Calculated properties

gas-phase dissociative electron attachment e⁻ + nBuSH → CH3CH2CH2CH2S⁻ + H, parent molecule: 1-butanethiol by CCSD(T)//ωB97X-D3(BJ) (remark: not checked against measurements) => thermodynamic energy threshold E$_{thr}$ at 0 K 1.71 eV
ZrCl$_{3}$ + H⁻ channel of DEA to gaseous ZrHCl$_{3}$ by r2SCAN-D4//ωB97X-D3(BJ) (remark: not checked against measurements) => thermodynamic energy threshold E$_{thr}$ at 0 K 2.17 eV